According to r2SCAN+rVV10, GaGeCO₆ (space group P1, triclinic) has a mean atomic volume of 11.6 Å^3/atom. At the r2SCAN+rVV10 level, Hf₇Ta₇O₁₂H₁₀ (space group P4̄m2, tetragonal) shows a mean atomic volume of 10.2 Å^3/atom. According to DFT-HSE06, Cs₂CuInCl₆ (space group Fm3̄m, cubic) has a mean atomic volume of 27.5 Å^3/atom. At the DFT-r2SCAN level, SrSn2Se5 (space group C2/c) (no spin) shows a mean atomic volume of 28.7 Å^3/atom.